Calculated properties

NbMoS4 (space group No. 8), 2D sheet, thickness 1 layer; PBE+D3(BJ); average distance from each atom to its closest neighbor: 2.421 Å; out-of-plane distance between the outermost atoms: 3.135 Å; a-axis length: 3.245 Å; lattice constant b: 5.625 Å
rutile-type silica, (100) slab, 8.4 Å slab; DFT-PBEsol; average distance from each atom to its closest neighbor: 1.743 Å; z_max − z_min of the slab's atomic positions: 8.126 Å; shortest nearest-neighbor distance: 1.701 Å